Computed values

Crystal & Space group & Case & Method & Remark & Result \\
\hline
ZnGeBr$_{6}$ & #146 & isolated sheet, 5L & PET-MAD-S 1.6+D3(BJ) (machine-learned potential) & - & energy of cleavage 0.22 J/m^2 \\
W$_{2}$MoS$_{3}$Se$_{3}$ & #8 & isolated sheet, layer number N = 1 & optB86b-vdW & doubtful & VBM depth below vacuum 5.47 eV \\
HfZrSnSe$_{6}$ & - & isolated sheet & PBE & - & calculated largest gap near E$_{F}$ 0.459 eV; calculated ε(lowest unoccupied) − ε(highest occupied) 0.137 eV \\
O1-CoO2 & P-3m1 & sheet, 2 layers & r2SCAN+D3(BJ) & - & density of states within about 0.2 eV of the Fermi energy 0.653 states/eV per atom; spin polarization near the Fermi level -98.72 %; maximum atom-resolved spin moment 0.720 Bohr magnetons \\
beta-strontium disilicide & - & (110) slab, film 7.9 angstroms in thickness & PBE+D3 & - & workfunction 3.50 eV \\
zinc-blende cadmium monoxide & - & (110) slab, film 10.9 angstroms in thickness & HSE06 & - & VBM depth below vacuum 6.57 eV \\
Ag$_{2}$CuSn & #11 & - & PBEsol & - & minimum atomic pair distance r$_{min}$ 2.696 Å \\
BiSbRuFeO$_{6}$ & #146 & - & PBEsol & - & V/N 12.0 Å3/atom \\